Crystal; Space group; System; Theory; Remark; Result; experimental value
tetragonal YZr₅Al₄; No. 123; -; PBEsol+SOC; -; calculated bandgap 0.00 eV; -
MgSc2Se4; R-3m; -; DFT-LDA; -; lowest q = 0 optical phonon frequency ν_opt (minus sign if imaginary) 14.44 cm-1; -
Al2O3; R3m; +1.5% biaxial strain in the (0001) plane; HSE06 hybrid DFT; -; calculated bandgap 5.76 eV; unstrained Al2O3 (α, R-3c): band gap 8.8 eV (300 K)
orthorhombic AgGe₂SiP₄; No. 42; -; SOGGA; -; calculated bandgap 0.00 eV; -
rhombohedral NaNCO; No. 160; at a pressure of 5 GPa; r2SCAN meta-GGA; -; calculated bandgap 5.16 eV; -
orthorhombic MgNiO₂; No. 47; -; mBJ; doubtful; hole effective mass mh* harmonically averaged over directions 2.067 m0; -
rhombohedral Ga₂Al₃As₄N; No. 160; -; GGA-PBEsol; -; lowest q = 0 optical phonon frequency ν_opt (minus sign if imaginary) 44.89 cm-1; -
orthorhombic ordered ZrTe₀.₅Se₀.₅; No. 74; -; DFT-LDA; -; volume 22.0 Å³/atom; -
BaCoNiAs2; I-4m2; -; SevenNet-0 (machine-learned potential); -; volume 20.2 Å³/atom; -
orthorhombic Ba₂MgInZn₂Ga₄; No. 21; under biaxial strain of -1.5% in the (001) plane; r2SCAN meta-GGA; -; "cell length a 6.374 Å; unit cell dimension b 11.13 Å; c-axis lattice parameter 6.550 Å; ρ_calc 5.886 g/cm^3; average nearest-neighbour interatomic distance 2.807 Å; shortest Ba–neighbor distance in the first coordination shell 3.425 Å"; -
cubic TiFeCoGa; No. 216; -; vdW-DF2; -; volume 13.0 Å³/atom; -
rhombohedral YSc₃O₆; No. 148; -; HSE06 hybrid DFT; -; calculated bandgap 5.93 eV; -
tetragonal TiCo₂Al₂; No. 139; -; MACE-MPA-0 (machine-learned potential); doubtful: it relaxed to a cell whose proportions differ from the given one's by over 8%; "GH 70.41 GPa; Hill-averaged Young's modulus 184.4 GPa; C11 214.3 GPa; C12 125.5 GPa; C13 147.9 GPa; C33 181.0 GPa"; -
hexagonal Cu₂GaAlO₄; No. 187; -; PET-OMAD-S+D3(BJ) (machine-learned potential); -; bulk modulus K 179 GPa; -
rhombohedral dizirconium carbide (Zr₂C); No. 166; -; HSE06 hybrid DFT; -; calculated bandgap 0.00 eV; -
Cu4AgIn; Cmmm; -; MACE-MPA-0 (machine-learned potential); -; "GH 27.32 GPa; Hill-averaged Young's modulus 75.59 GPa; Poisson's ratio νH in the Hill approximation 0.384; vL (polycrystal) 3.997 km s⁻¹; polycrystalline shear wave velocity 1.737 km s⁻¹; Debye characteristic temperature from elastic data 239.1 K"; -
tetragonal LaGa₆Zn; No. 123; -; BEEF-vdW; -; volume 20.4 Å³/atom; -
tetragonal ordered Sr₀.₂₅Ca₀.₇₅S; No. 123; uniaxially strained by +1.5% along [110]; GGA-PBEsol; without LO-TO splitting; ω_max(Γ) 288 cm-1; -
rhombohedral Ge₂Sb₂Se₅; No. 160; -; r²SCAN+rVV10; -; bulk modulus K 35 GPa; -
cubic Be₄Se₃O; No. 215; uniaxially strained by +2% along [110]; N12; without LO-TO splitting; ω_max(Γ) 667 cm-1; -
tetragonal Ga₄SbPBi₂; No. 82; -; r²SCAN+SOC; -; calculated bandgap 0.00 eV; -
orthorhombic YCo₂P₂; No. 69; -; PBEsol+DMFT; -; "long-time d-shell moment in the paramagnet (maximum over sites) 0.364 Bohr magnetons; maximum equal-time d-shell moment 1.382 Bohr magnetons; quasiparticle mass enhancement 1/Z 1.672"; -
ScGaAl2N4; P2/m; -; GGA-PBEsol; -; bulk modulus K 237 GPa; -
CsRbK2Au2Sb2; Pm; -; GGA-PBEsol; -; formation energy from the elements -0.46 eV per atom; -
In4S4TeSe; Imm2; -; r²SCAN+D3(BJ); -; volume 30.7 Å³/atom; -
monoclinic ZrSnTi₂Te₈; No. 12; -; HSE06+D3(BJ); -; formation energy from the elements -0.66 eV per atom; -
rhombohedral P₂SSe₂; No. 166; -; rVV10; -; formation energy from the elements 0.03 eV per atom; -
tetragonal YGa₆AlN₈; No. 111; -; PET-OMAD-S (machine-learned potential); -; bulk modulus K 169 GPa; -
orthorhombic ordered Ta₀.₇₅Nb₀.₂₅Pt; No. 42; -; r2SCAN meta-GGA; -; "ρ_calc 18.15 g/cm^3; average nearest-neighbour interatomic distance 2.784 Å; cell length a 5.576 Å; unit cell dimension b 9.274 Å; c-axis lattice parameter 10.02 Å; avg. distance from Nb to its 12 NNs 2.841 Å"; -
cubic TiNH; No. 216; [001], [110] shear strain component = +3%; HSE03; -; "calculated minimum direct band gap 1.364 eV; E(ε) − E(0) 0.939 meV/atom; shear stress σs 1.090 GPa"; -
ZrNiCuAl; F-43m; -; MS-PBEl; -; formation energy from the elements -0.53 eV per atom; -
tetragonal KBa₂BiO; No. 123; -; mTASK; -; me* 0.23 m0; -